According to HSE, the Mo_i defect in alpha-Al2O3 (charge +1, spin 1/2, about Ci symmetry, nucleus: Mo with 6 O at 2.12 to 2.14 Å and 2 Al at 2.26 Å, part of the defect and with the most spin) (remark: transition-metal guests' couplings missed their lab check; the orbital term is left out, and may be large) has a ⁹⁵Mo Fermi-contact hyperfine constant of 101 MHz and an anisotropic ⁹⁵Mo hyperfine constant b (A∥ = a + 2b) of -22.9 MHz.